DFT results

At the MS2 level, Mo₆PbS₈ Chevrel phase (remark: doubtful) shows a N(E) within ~0.4 eV of EF of 0.466 states/eV per atom.
At the PBEsol level, trigonal trimagnesium diantimonide (#164) (ε_biax = -1% in the (112̄0) plane) shows a strain energy per atom of 1.233 meV atom⁻¹ and a mean in-plane stress (negative in compression) of -0.747 GPa.
At the PBE level, orthorhombic Li₂PdP₂O₇ (#74) (+2.25% [100] uniaxial strain) shows a strain energy per atom of 0.367 meV atom⁻¹ and a uniaxial stress (tension positive) of 0.532 GPa.
At the PBE+U level, cubic Cs₂InNiF₆ (#225) shows an enthalpy of formation of -2.6 eV per atom.